{"formula": "zinc monoselenide", "case": "Al_{Zn}–Li_{Zn} pair, charge 0, atom: Li with 4 Se at 2.46 to 2.51 Å, part of the defect", "xc": "DFT-r2SCAN", "QTAIM atomic charge of Li in the ground state [e]": 0.84}